HSE06 on r2SCAN geometries predicts that Sn-doped 4H-SiC (P6₃mc, 3.0×10²¹ cm⁻³, 6.25% of C sites substituted) (periodic array of neutral dopants, site beside 4 Si (hexagonal), at the undoped r2SCAN lattice, site symmetry 3m, no spin-orbit coupling) (remark: not checked against measurements; another form is close in energy, and other methods may prefer it; the doped cell is a semimetal) has a band velocity relative to the undoped band's (corrected for the array's band folding, conduction band, at the level that one electron per dopant would reach) of 0.94, a spectral weight kept by the unfolded band (conduction band, at the level that one electron per dopant would reach) of 75 %, a share of the band on Sn (conduction band, at the level that one electron per dopant would reach) of 5.3 % and a share of the band on the replaced atom before doping (conduction band, at the level that one electron per dopant would reach) of 1.5 %.
HSE06 on r2SCAN+rVV10 geometries gives monoclinic ZrO₂, space group P21/c, with Ce substituted on 12.5% of the cation sublattice (clamped to the polar phase's (111) plane at +2% biaxial strain, in its own lowest orientation, one quasi-random Zr28Ce4O64 cell) (remark: not checked against measurements) a theoretical band gap (counting any defect levels) of 4.10 eV.
LAK + Boltzmann transport with a constant relaxation time predicts that NaZn₄Sb₃ (P6₃/mmc) (r2SCAN structure) (remark: the same calculation in r2SCAN missed its lab check on Hall coefficients for a constant mean free path; its Fermi surface is small, so slight doping could change this greatly; it has a gap, or nearly one, in some functional, so may be no metal; the mean Hall coefficient's sign depends on the scattering that is assumed; may not be converged; so anisotropic that a polycrystal's value can lie far from the mean) has an ordinary weak-field Hall coefficient at 295 K (negative if electron-like) (field along a) of 65.1 ×10⁻¹⁰ m³/C, an ordinary weak-field Hall coefficient at 295 K (negative if electron-like) (field along c) of -927 ×10⁻¹⁰ m³/C and an ordinary weak-field Hall coefficient at 295 K (negative if electron-like) (averaged over directions) of -266 ×10⁻¹⁰ m³/C.
DFT (PBEsol) predicts that a 3-atom Al cluster on bare Ge(100), with buckled dimers (p(2×2)) (unreacted with the surface) (remark: the same calculation in r2SCAN+rVV10 missed its lab check; may include a change of the surface itself) has an energy of the heaped or upright form less the flat-lying form of 1.64 eV.
scalar-relativistic MP2 gives a pair of neutral Ni and Pt atoms in vacuum (lowest electronic state found, spin-unrestricted) (remark: unlike r2SCAN's) a net number of unpaired spins (1.1 Å apart) of 0.00, a net number of unpaired spins (1.2 Å apart) of 0.00, a net number of unpaired spins (1.3 Å apart) of 0.00 and a net number of unpaired spins (1.4 Å apart) of 0.00.
scalar-relativistic r2SCAN predicts that a pair of neutral Zn and Rh atoms in vacuum (lowest electronic state found, the interaction energy over the bare nuclei's repulsion) (remark: not checked against measurements) has a screening function (0.7 Å apart) of 0.0216, a screening function (0.8 Å apart) of 0.0146, a screening function (0.9 Å apart) of 0.0102, a screening function (1 Å apart) of 0.00708, a screening function (1.1 Å apart) of 0.00491 and a screening function (1.2 Å apart) of 0.00338.
r2SCAN meta-GGA predicts that an aluminum vacancy on the (311) face of fcc aluminum (ideal cut) (remark: this method missed its lab check on pure metals' adatoms) has a migration barrier (along [0-11]) of 0.61 eV, an activation energy of diffusion, formation plus migration (along [0-11]) of 0.80 eV, a migration barrier (across [0-11]) of 0.89 eV and an activation energy of diffusion, formation plus migration (across [0-11]) of 1.09 eV.
RPBE//r2SCAN+rVV10 predicts that an inhibitor layer of 1-hexene (bound by BuCHCH2 → C6H11* + ½ H2) on bare Cu(111) (1.48 nm² cell) (remark: r2SCAN+rVV10 missed its lab check on layers' densities and losses; the full layer is unfavourable at 200 °C and 100 Pa) has a reaction energy per added molecule (from 2 to 2.7 per nm²) of 1.31 eV and a reaction energy per added molecule (from 2.7 to 3.4 per nm²) of 2.57 eV.
DFT (PBEsol) gives L10 TiGa (P4/mmm) (r2SCAN structure) a mean Fermi velocity of 4.71 ×10⁵ m/s.
ωB97X-D3(BJ) predicts that gaseous AsHF (name: fluorohydridoarsenic) has a As-H distance of 1.529 Å, a As-F distance of 1.750 Å and a F-As-H angle of 94 degrees.
HSE06-D3(BJ)//r2SCAN+rVV10 gives the reaction Hf(NMe2)4 → HfC6H18N3* + C2H6N(H)* (in which the surface's O-H bond parts, with what it took from the surface in brackets; Hf(NMe2)4 = tetrakis(dimethylamido)hafnium) on hydroxylated (1̄11) surface of monoclinic HfO₂ with terminal and bridging OH coverages of 2.3 and 2.3 nm⁻², respectively (1.31 nm² cell) (remark: r2SCAN+rVV10 missed its lab check on barriers) an activation barrier (from the adsorbed state) of 1.10 eV and a transition-state energy (relative to the separated reactants) of -2.06 eV.
ωB97X-D3(BJ) predicts that the post-reactive complex for Nb(CH₃)₃Cl₂ + AlH₃ → NbH(CH₃)₃Cl + AlH₂Cl (ligand exchange, gas phase) (singlet) has an entropy at 298 K and 1 bar relative to the separated reactants of -155.9 J/(mol K), a Nb-Al distance (additional bond between the two reactants) of 2.76 Å, a Nb-Al Mayer bond order (additional bond between the two reactants) of 0.47, a Nb-H distance (additional bond between the two reactants) of 1.90 Å, a Nb-H Mayer bond order (additional bond between the two reactants) of 0.47 and a total Hirshfeld charge on the first reactant's atoms of -0.05 e.
HSE06 hybrid DFT predicts that interstitial Mn in diamond cubic Si (Fd-3m) (charge 0, spin 3/2, about C3v symmetry, nucleus: Si with 4 Si at 2.34 to 2.40 Å and 1 Mn at 2.78 Å, 2.78 Å from the atom with the most spin, mean of 3 alike) (remark: the isotropic part lacks core polarization) has an isotropic ²⁹Si hyperfine coupling a of -4.07 MHz and an axial ²⁹Si hyperfine coupling b (A∥ = a + 2b) of 0.77 MHz.
ωB97M-V/SMD//B3LYP-D4 predicts that the aqueous cleavage of the Al-O bond of Al(OH)F(H2O)-OAl(OH)2(H2O) (a cluster model of Al2O3) by H3PO4 (3 further explicit waters, etchant at 1 mol/L, a path on which the metal first binds the new group) (remark: this method missed its lab check; the change with temperature is unreliable; the metal has fewer neighbors than in many solids, so may react far more easily than its film; the metal may hold too few waters; ωB97M-V's barriers on metals are below measured ones; forms with a further bridge, which can be much lower, were left out) has a Gibbs energy barrier at 80 °C (largest rise from the reactants or any minimum reached first) of 45.6 kJ/mol, a log10 of the Eyring rate per bond in s⁻¹ (80 °C, 1 mol/L of etchant) of 6.1, a Gibbs energy barrier at 160 °C (largest rise from the reactants or any minimum reached first) of 45.0 kJ/mol and a log10 of the Eyring rate per bond in s⁻¹ (160 °C, 1 mol/L of etchant) of 7.5.
HSE06 hybrid DFT gives rhenium occupying one molybdenum site in a single layer of 2H-MoS₂ in vacuum with both in-plane lattice constants expanded by 4% (remark: depends on the cell's size; such values missed their lab check) a transition level above valence band (+1/0) of 0.73 eV, a transition level below conduction band (+1/0) of 0.56 eV and a transition level relative to the vacuum level (+1/0) of -5.43 eV.
r2SCAN+rVV10 gives t-phase HfO₂ (P42/nmc) with 6.25% Er (cation-site basis) and 1.56% compensating O vacancies (O-site basis) (clamped to the polar phase's (001) plane at 0% biaxial strain, in its own lowest orientation, one quasi-random Hf30Er2O63 cell) (remark: the tetragonal cell is distorted, and is tetragonal only on average) a volume per cation site of 33.49 Å³ and a mean in-plane stress (positive if tensile) of 0.9 GPa.